Calculated properties

When Sᵢ in ZrSnO₃ (space group R3̄) is calculated with the study of a defect in HSE06 (with r2SCAN+rVV10's lattice and size correction), the EC − ED (HSE06) is 2.66 eV, the defect acceptor ionization energy EA − EV calculated with HSE06 is 1.28 eV and the HSE06 energy separation between the deepest defect level and the nearest band edge is 1.28 eV.

When W_Zr in Hf₃ZrO₈ (space group P1) is calculated with the study of a defect in HSE06 (with r2SCAN's lattice and size correction), the EC − ED (HSE06) is 2.56 eV, the defect acceptor ionization energy EA − EV calculated with HSE06 is 4.63 eV and the HSE06 energy separation between the deepest defect level and the nearest band edge is 2.86 eV.

When Ti_Mg in Ca₃MgO₄ (space group Cmmm) is calculated with the study of a defect in HSE06 (with r2SCAN's lattice and size correction), the EC − ED (HSE06) is 1.41 eV, the defect acceptor ionization energy EA − EV calculated with HSE06 is 5.23 eV and the HSE06 energy separation between the deepest defect level and the nearest band edge is 2.65 eV.

We ran the study of a defect in HSE06 (with r2SCAN's lattice and size correction) on Mo_V in BaV₈O₂₁ (space group P1̄) and found that its EC − ED (HSE06) is 0.60 eV and its HSE06 energy separation between the deepest defect level and the nearest band edge is 0.60 eV.

When Sᵢ in scheelite-type yttrium orthovanadate (space group I4₁/a) is calculated with the study of a defect in HSE06 (with r2SCAN's lattice and size correction), the EC − ED (HSE06) is 1.68 eV, the defect acceptor ionization energy EA − EV calculated with HSE06 is 2.83 eV and the HSE06 energy separation between the deepest defect level and the nearest band edge is 1.68 eV.

We ran a hydrogen-like model (on r2SCAN+rVV10's band mass) on Sn_In in In₃AlAs₄ (space group P4̄3m) (remark: a hydrogen-like estimate) and found that its EC − ED (HSE06) is 0.01 eV and its HSE06 energy separation between the deepest defect level and the nearest band edge is 0.01 eV.

We ran the study of a defect in HSE06 (with r2SCAN+rVV10's lattice and size correction) on Liᵢ in Pb₂Ti₃O₈ (space group C2/m) and found that its EC − ED (HSE06) is 0.40 eV and its HSE06 energy separation between the deepest defect level and the nearest band edge is 0.40 eV.

When Sb on Sn's site in In2SnO5 (space group Pnma) is calculated with a hydrogen-like model (on r2SCAN's band mass) (remark: a hydrogen-like estimate), the EC − ED (HSE06) is 0.01 eV and the HSE06 energy separation between the deepest defect level and the nearest band edge is 0.01 eV.

We ran the study of a defect in HSE06 (with r2SCAN's lattice and size correction) on substitutional vanadium on the zirconium site in polar orthorhombic zirconia and found that its EC − ED (HSE06) is 3.74 eV, its defect acceptor ionization energy EA − EV calculated with HSE06 is 2.46 eV and its HSE06 energy separation between the deepest defect level and the nearest band edge is 2.46 eV.

When a substitutional bromine impurity at the arsenic site in InGaAsP (space group R3m) is calculated with a hydrogen-like model (on r2SCAN+rVV10's band mass) (remark: a hydrogen-like estimate), the EC − ED (HSE06) is 0.01 eV and the HSE06 energy separation between the deepest defect level and the nearest band edge is 0.03 eV.

We ran a hydrogen-like model (on r2SCAN+rVV10's band mass) on Sb on Sn's site in beta-SnS (space group Cmcm) (remark: a hydrogen-like estimate) and found that its EC − ED (HSE06) is 0.00 eV and its HSE06 energy separation between the deepest defect level and the nearest band edge is 0.00 eV.

We ran a hydrogen-like model (on r2SCAN+rVV10's band mass) on Liᵢ in Cu₂In₂Te₃S (space group C2) (remark: a hydrogen-like estimate) and found that its EC − ED (HSE06) is 0.01 eV and its HSE06 energy separation between the deepest defect level and the nearest band edge is 0.01 eV.

When Ti on Sc's site in Sc2Ge2O7 (space group Fd-3m) is calculated with the study of a defect in HSE06 (with r2SCAN's lattice and size correction), the EC − ED (HSE06) is 2.78 eV, the defect acceptor ionization energy EA − EV calculated with HSE06 is 4.21 eV and the HSE06 energy separation between the deepest defect level and the nearest band edge is 2.78 eV.

We ran the study of a defect in HSE06 (with r2SCAN+rVV10's lattice and size correction) on Naᵢ in As₂Se₂S (space group C2/m) and found that its EC − ED (HSE06) is 0.12 eV and its HSE06 energy separation between the deepest defect level and the nearest band edge is 0.12 eV.

We ran the study of a defect in HSE06 (with r2SCAN+rVV10's lattice and size correction) on Znᵢ in tetraarsenic trisulfide (As₄S₃) (space group Pnma) and found that its EC − ED (HSE06) is 1.32 eV, its defect acceptor ionization energy EA − EV calculated with HSE06 is 2.47 eV and its HSE06 energy separation between the deepest defect level and the nearest band edge is 1.32 eV.

When N_S in zinc blende magnesium sulfide is calculated with the study of a defect in HSE06 (with r2SCAN's lattice and size correction), the EC − ED (HSE06) is 3.73 eV, the defect acceptor ionization energy EA − EV calculated with HSE06 is 1.35 eV and the HSE06 energy separation between the deepest defect level and the nearest band edge is 1.35 eV.

When Ru_Ga in CdGa₂SnAs₄ (space group I4̄2m) is calculated with the study of a defect in HSE06 (with r2SCAN+rVV10's lattice and size correction), the EC − ED (HSE06) is 0.15 eV and the HSE06 energy separation between the deepest defect level and the nearest band edge is 0.15 eV.

When Te on Ge's site in Ga2GeS (space group I-42d) is calculated with the study of a defect in HSE06 (with r2SCAN's lattice and size correction), the EC − ED (HSE06) is 0.22 eV and the HSE06 energy separation between the deepest defect level and the nearest band edge is 0.22 eV.

We ran the study of a defect in HSE06 (with r2SCAN's lattice and size correction) on Niᵢ in Y₃Si₆N₁₁ (space group P4bm) and found that its EC − ED (HSE06) is 0.85 eV, its defect acceptor ionization energy EA − EV calculated with HSE06 is 4.08 eV and its HSE06 energy separation between the deepest defect level and the nearest band edge is 0.98 eV.

When In_Sn in SnGe₄O₉ (space group C2) is calculated with the study of a defect in HSE06 (with r2SCAN's lattice and size correction), the EC − ED (HSE06) is 2.88 eV, the defect acceptor ionization energy EA − EV calculated with HSE06 is 2.41 eV and the HSE06 energy separation between the deepest defect level and the nearest band edge is 2.34 eV.

When Rh on Si's site in Mg2Si2As3P (space group C2) is calculated with the study of a defect in HSE06 (with r2SCAN's lattice and size correction), the EC − ED (HSE06) is 1.18 eV, the defect acceptor ionization energy EA − EV calculated with HSE06 is 1.13 eV and the HSE06 energy separation between the deepest defect level and the nearest band edge is 0.70 eV.

When Sb_V in barium pyrovanadate (Ba₂V₂O₇) (space group P1̄) is calculated with the study of a defect in HSE06 (with r2SCAN's lattice and size correction), the EC − ED (HSE06) is 4.55 eV, the defect acceptor ionization energy EA − EV calculated with HSE06 is 4.18 eV and the HSE06 energy separation between the deepest defect level and the nearest band edge is 1.09 eV.

When Co_Ag in Ag₂GeSeS₂ (space group Cmc2₁) is calculated with the study of a defect in HSE06 (in r2SCAN's lattice), the EC − ED (HSE06) is 0.23 eV and the HSE06 energy separation between the deepest defect level and the nearest band edge is 0.23 eV.

We ran the study of a defect in HSE06 (with r2SCAN's lattice and size correction) on Se_P in alpha-SrGe(PO₄)₂ and found that its EC − ED (HSE06) is 3.07 eV, its defect acceptor ionization energy EA − EV calculated with HSE06 is 3.49 eV and its HSE06 energy separation between the deepest defect level and the nearest band edge is 3.07 eV.

When Hᵢ in silver thiophosphate (Ag₃PS₄) (space group Pmn2₁) is calculated with the study of a defect in HSE06 (with r2SCAN's lattice and size correction), the EC − ED (HSE06) is 0.96 eV, the defect acceptor ionization energy EA − EV calculated with HSE06 is 1.30 eV, the HSE06 energy separation between the deepest defect level and the nearest band edge is 0.96 eV and the E_f(H_i⁺, EF = E_VBM) from HSE06 referenced to H₂(g) is 0.42 eV.

We ran the study of a defect in HSE06 (with r2SCAN+rVV10's lattice and size correction) on F_Se in Sr₂SeBr₂ (space group P3̄m1) and found that its EC − ED (HSE06) is 0.94 eV, its defect acceptor ionization energy EA − EV calculated with HSE06 is 4.22 eV and its HSE06 energy separation between the deepest defect level and the nearest band edge is 0.94 eV.

We ran a hydrogen-like model (on r2SCAN+rVV10's band mass) on F on O's site in LaBiOSe2 (space group P4/nmm) (remark: a hydrogen-like estimate) and found that its EC − ED (HSE06) is 0.00 eV and its HSE06 energy separation between the deepest defect level and the nearest band edge is 0.00 eV.

We ran a hydrogen-like model (on r2SCAN+rVV10's band mass) on interstitial In in PbS (space group Cmcm) (remark: a hydrogen-like estimate) and found that its EC − ED (HSE06) is 0.00 eV.

We ran the study of a defect in HSE06 (with r2SCAN+rVV10's lattice and size correction) on substitutional vanadium on the bismuth site in BiInS₃ (space group P2₁/m) and found that its EC − ED (HSE06) is 1.62 eV, its defect acceptor ionization energy EA − EV calculated with HSE06 is 1.18 eV and its HSE06 energy separation between the deepest defect level and the nearest band edge is 0.82 eV.

When Ta on Sm's site in SmOF (space group R-3m) is calculated with the study of a defect in HSE06 (with r2SCAN's lattice and size correction) (remark: 4f levels left out), the EC − ED (HSE06) is 1.26 eV, the defect acceptor ionization energy EA − EV calculated with HSE06 is 5.15 eV and the HSE06 energy separation between the deepest defect level and the nearest band edge is 1.70 eV.

We ran a hydrogen-like model (on r2SCAN+rVV10's band mass) on Ca on In's site in BiIn3S4 (space group Cc) (remark: a hydrogen-like estimate) and found that its EC − ED (HSE06) is 0.01 eV and its HSE06 energy separation between the deepest defect level and the nearest band edge is 0.01 eV.

We ran the study of a defect in HSE06 (with r2SCAN's lattice and size correction) on Ru_Sc in Sc₆WO₁₂ (space group R3̄) and found that its EC − ED (HSE06) is 2.01 eV, its defect acceptor ionization energy EA − EV calculated with HSE06 is 3.79 eV and its HSE06 energy separation between the deepest defect level and the nearest band edge is 2.01 eV.